gaseous CoCp(py)⁺, cation of: (cyclopentadienyl)(pyridine)cobalt by ωB97M-V//ωB97X-D3(BJ) => ground-state spin multiplicity (2S + 1) 4